{"formula": "gaseous TeMeI", "xc": "PBE0-D3(BJ)", "Te-C internuclear separation (center-ligand) [Å]": 2.134, "Te-I internuclear separation (center-ligand) [Å]": 2.687, "IAO charge on the central Te [e]": 0.26, "QTAIM atomic charge q(Te) at the central atom [e]": 0.40}
{"formula": "gas-phase DEA reaction WOCl4(OH2) + e⁻ → WOCl3(OH2)⁻ + Cl", "xc": "B2GP-PLYP-D3(BJ)//ωB97X-D3(BJ)", "remark": "not checked against measurements; a ground state's spin is unsure", "0 K thermochemical threshold energy [eV]": 1.00}
{"formula": "Hf0.5Zr0.5O2:La (Pca2₁, 6.25% cation-site substitution, 1.56% of O sites vacant for charge balance)", "case": "(111) thin film, +1% epitaxial strain, one Hf15Zr15La2O63 SQS supercell, lowest unconstrained path found for ferroelectric switching of 32 f.u.", "xc": "DFT-PBEsol", "remark": "not checked against measurements; may be too low", "energy barrier to polarisation reversal, ΔE_b [meV per formula unit]": 27.6}
{"formula": "Ru(0001), with a full layer of H in fcc hollows", "case": "C atom (bonded to H, C and N; one of 2 alike) of intact adsorbed 1,3-dimethylimidazol-2-ylidene, coverage 0.99 per nm²", "xc": "r2SCAN ΔSCF on r2SCAN+rVV10 geometries", "remark": "not checked against measurements; at best metastable, as a reacted form is lower", "initial-state part of the C 1s shift (relative to C bonded to H, C and N in gaseous IMe, after adding the adsorbate-free surface's work function) [eV]": 1.86}
{"formula": "gaseous SiCl(OH)", "case": "name: chloro(hydroxo)silicon", "xc": "PBE0-D3(BJ)//ωB97X-D3(BJ)", "remark": "not checked against measurements", "ionization energy without geometry relaxation [eV]": 9.97, "adiabatic ionisation energy [eV]": 9.27, "vertical EA [eV]": 0.28, "EA (adiabatic) [eV]": 0.54, "vertical detachment energy of the anion [eV]": 0.81}
{"formula": "substitutional Mg at the Ni site 2.1 Å below the Al/Ni-terminated NiAl(110) surface", "xc": "r2SCAN+rVV10 on rescaled rev-vdW-DF2 geometries", "remark": "the same calculation in rev-vdW-DF2 missed its lab check on pure metals", "energy to replace one nickel atom with magnesium, using solid magnesium and ferromagnetic solid nickel as reservoirs [eV]": 1.87, "seg. energy (ref. like site at depth 4.2 Å, negative favors this site) [eV]": -0.31}
{"formula": "gas-phase dissociative ionization e⁻ + Ni(OH)(acac) → Ni(acac) + OH⁺ + 2 e⁻", "case": "acac: acetylacetonato", "xc": "r2SCAN-D4//ωB97X-D3(BJ)", "remark": "not checked against measurements", "0 K thermochemical threshold energy [eV]": 16.69}
{"formula": "an interstitial O2 molecule in amorphous In-Zn oxide (In:Zn = 5:1)", "case": "at a site beside a void where it rests at charge 0 as a triplet O2 molecule, with O bonded to In at 2.64 Å, and O bonded to In at 2.47 Å", "xc": "DD-PBE0", "remark": "a learned potential made the glass; not checked against measurements, and a related check on crystals missed; one site in one model", "(0/1-) level's depth below the conduction band minimum [eV]": 0.85}